Calculated properties

When a shorted capacitor of polar (Pca21) Hf0.5Zr0.5O2 (111) between Pt(111) electrodes (6 cation planes thick, ordered alloy, fcc Pt strained to fit the film, abrupt single-domain model, polarization counted from cubic fluorite, with Nb in place of all the outermost cations and 1/2 O added for each outermost cation at its top interface, polarized toward the top interface) is calculated with r2SCAN+rVV10 (remark: not checked against measurements; an electrode reconstructed; the film became distorted at an interface), the zero-field OOP polarization of the mid-film geometry (ref. cubic fluorite) is 30.7 μC cm⁻² and the ε<sub>zz</sub> at the film center (relative to bulk at the same in-plane lattice) is -0.6 %.